DFT results

compound, system, functional, magnetic moment within the fragment of 1 Al and 1 Cl's atomic spheres (at 171.07 fs) [μB], magnetic moment within the fragment of 1 Al and 1 Cl's atomic spheres (at 221.72 fs) [μB], magnetic moment within the fragment of 1 Al and 1 Cl's atomic spheres (at 284.05 fs) [μB], magnetic moment within the fragment of 1 Al and 1 Cl's atomic spheres (at 346.38 fs) [μB]
Cl/Al(111) at a coverage of 7.3 atoms/nm², "recoil ejection of AlCl from the surface, kick along the outward normal to the group fragment of 1 Al and 1 Cl as a whole with ligands that it shared with its neighbours, which has 8 Al-Al and 1 Cl-Al bonds to the surface and whose Al lies 5.72 Å below the highest atom, 0.83 nm² cell at 0 K, one trajectory after a recoil of 3.503 eV", r2SCAN molecular dynamics, 0.00, 0.00, 0.00, 0.00